Calculated properties

[DFT-r2SCAN] Ca8As5Br(121) surface (I-4) (remark: may be polar): surface formation energy = 0.77 J/m²
[r2SCAN+rVV10] HgSbP(11-2) surface (C2): surface formation energy = 0.45 J/m²
[DFT-r2SCAN] Sc2OsAu(110) surface (Fm-3m): surface formation energy = 1.56 J/m²
[DFT-r2SCAN] GdCo2Ni2B (Cmm2), (001) surface: surface formation energy = 2.00 J/m²
[r2SCAN+rVV10] orthorhombic Sb2Se3(100) surface (Pnma): surface formation energy = 0.21 J/m²
[DFT-r2SCAN] YFe2Al(01-12) surface (R-3m): surface formation energy = 1.59 J/m²
[DFT-r2SCAN] NaH5P2O6 (Cc), (010) surface: surface formation energy = 0.33 J/m²
[DFT-r2SCAN] Ti5TaOs4(001) surface (P4/mmm): surface formation energy = 2.48 J/m²